r2SCAN+rVV10 gives La2ZrTe5 [Pnma] a formation enthalpy of -1.6 eV per atom.
DFT-r2SCAN predicts that SrRhP [#14] has a formation enthalpy of -1.1 eV per atom.
r2SCAN+rVV10 gives C16H12O [#2] a formation enthalpy of 0.0 eV per atom.
DFT-r2SCAN predicts that MoNi5Pt6 [#71] has a formation enthalpy of -0.2 eV per atom.